Computed values

Q: What does PBEsol give for Ge₃Mn₃TaTi₂ in Amm2?
A: The enthalpy of formation is -0.48 eV/atom.